## Hf2GaSi [P21/m], (012) surface
r2SCAN meta-GGA results
work function φ: 4.4 eV

## marcasite-type OsP2, (101)-oriented surface
r2SCAN meta-GGA results
work function φ: 5.1 eV

## Zr2NiAl3 [R-3m], (12-32) surface
r2SCAN meta-GGA results
work function φ: 3.9 eV

## ThCr2Si2-type ScCo2Si2, (001)-oriented surface, non-spin-polarized
r2SCAN meta-GGA results
work function φ: 3.3 eV